* Ru3Ir in P6_3/mmc, #194: DFT (r2SCAN) states at Fermi level with spin-orbit coupling 0.76 per eV per atom, cohesive energy with spin-orbit coupling 6.24 eV/atom